DFT results

dimerized Si(100)-(2×1) with one NH2 at the same end of every dimer in the row and one H at the opposite end, etch step (*Si)2(*SiH)Si(NH2) + HF(g) + HF(g) → (*Si)2(*SiH)SiF + HF(g) + NH3(g) (HF replacing NH2, with a second HF as the proton's relay), computational cell spanning 1.18 nm² in the surface plane by r2SCAN+rVV10 (remark: this method missed its lab check on barriers; a higher saddle may lie on the way; the saddle covers only a later part of the step) → intrinsic activation barrier (referenced to the adsorbed reactants) 0.44 eV, E(TS) − E(separated reactants) -1.26 eV, overall activation energy (maximum energy rise from any state to any later state, desorption included) 0.86 eV
β-Si3N4(10-10) with surface group densities of 4.5 nm⁻² for NH2 and 4.5 nm⁻² for NH, etch step (*N)2SiF2 + HCl(g) → (*N)SiClF2 + *NH (HCl breaking the Si-N back bond; once the site has reacted with 1 HF), computational cell spanning 1.32 nm² in the surface plane by rev-vdW-DF2//r2SCAN+rVV10 (remark: r2SCAN+rVV10 missed its lab check on barriers; a higher saddle may lie on the way; a proton is already shared or passed in the adsorbed state; the saddle covers only a later part of the step) → intrinsic activation barrier (referenced to the adsorbed reactants) 2.21 eV
hydroxylated (001) surface of monoclinic HfO2, bearing 7.6 bridging OH groups per square nanometre, reaction O-H* + AlCl3 → O-AlCl2* + HCl (first ligand exchange), cell cross-section 1.06 nm² parallel to the surface by r2SCAN+rVV10 (remark: this method missed its lab check on barriers) → transition-state energy relative to the adsorbed state 0.95 eV, apparent activation energy (TS relative to the separated reactants) -1.98 eV, reverse reaction barrier measured from an intermediate 0.72 eV
Al2SiO5 (amorphous), reaction Si-O + HCl → Si-Cl + H-O of one molecule with one Si-O bond, attack on Si bonded to 4 O, cleaving one typical 1.61 Å bond to O that bridges 2 Si at 144° by PBE0-D3(BJ) on r2SCAN+rVV10 geometries (remark: barely checked against measurements; a learned potential made the glass; other bonds change too; probably about 0.2 eV too low, to judge by coupled cluster on molecules; the search is unsure in glasses with a metal; includes the molecule's move from another atom, where it may react more easily) → energy barrier relative to the most stable pre-reaction complex at the bond 2.76 eV
bare Rh(111) facet, reaction NH2* → NH* + H* (ligand's decomposition on a metal; following NH3 → NH2* + H), cell cross-section 0.99 nm² parallel to the surface by rev-vdW-DF2//r2SCAN+rVV10 (remark: not checked against measurements; its electronic state is in doubt; r2SCAN+rVV10's magnetism here may be an artefact) → Ea 0.94 eV, reverse reaction barrier 1.13 eV
Ge(111) with every top Ge atom bearing a single H, etch step (*Ge)SiH2Cl + H(g) → *Ge• + SiH3Cl(g) (H• breaking the last Si-Ge back bond, from the Si side), simulation cell with a 1.25 nm² cross-section parallel to the surface by r2SCAN+rVV10 (remark: this method missed its lab check on barriers; no saddle was found; semilocal DFT tends to lower or remove radicals' barriers) → forward activation energy, relative to the initial state (IS) 0.00 eV, overall energy barrier, desorption included (largest energy rise from any state to any later state) 0.25 eV
α-cristobalite SiO2(101) with 4.9 single silanols per nm², reaction O-SiMe2Cl* + H2O → O-SiMe2(OH)* + HCl (co-reactant's ligand exchange; following O-H* + SiMe2Cl2 → O-SiMe2Cl* + HCl; the grafted Si is bonded to one O of the surface), 1.63 nm² cell by HSE06-D3(BJ)//r2SCAN+rVV10 (remark: r2SCAN+rVV10 missed its lab check on barriers; a higher saddle may lie on the way) → transition-state energy above the adsorbed reactants 1.11 eV, ΔE‡ relative to separated reactants 0.38 eV, transition-state energy relative to the adsorbed products 0.99 eV
clean (10-10)-oriented GaN surface, reaction N2H4(g) → NH2* + NH2* (dissociative adsorption; NH2 goes to the Ga atom and NH2 to the N atom) at two top atoms that face each other across a trough (bare Ga and bare N), cell cross-section 1.32 nm² parallel to the surface by r2SCAN+rVV10 (remark: this method missed its lab check on barriers) → transition-state energy relative to the adsorbed state 2.47 eV, apparent activation energy (TS relative to the separated reactants) 0.29 eV, reverse reaction barrier 1.99 eV